Computed values

* Ti3PtGa2 in P4/mmm, (001) surface, ending in Ti over Ga, Ti and Pt: r2SCAN work function 4.30 eV